First-principles data

RPBE ΔSCF on r²SCAN+rVV10 geometries gives a surface Mo atom (bonded to 2 H, O and 10 Mo; 1.1 Å below the adsorbate-free surface's top heavy atom) beside the adsorbed product of the step H2 → H* + H* (H2 dissociates at a bond to H) on Mo(110), with half a layer of O in threefold hollows (2×1) (coverage 0.89 per nm²) (remark: the product may have lower forms) a Mo 3d5/2 core-electron binding energy (CEBE) from EF on a scale anchored to one measured line of 228.11 eV and a XPS chemical shift of Mo 3d5/2 from the substrate component of 0.22 eV.